DFT results

Task: estimate the rev-vdW-DF2 result for the reaction CoCp2* → Co(Cp)* + (Cp)* on Co/Si-terminated CoSi(100) precovered with 14.1 Si per nm² (slab area 1.56 × 10⁻¹⁴ cm² per cell) (remark: DFT didn't follow the whole path).
Answer: Co-C separation at the saddle point for the dissociating bond 2.54 Å, ν‡ (magnitude of the imaginary frequency, fixed slab) 226 cm⁻¹, net adsorbate charge at the transition state from Bader analysis -0.98 e and ZPVE correction to the forward barrier height -0.09 eV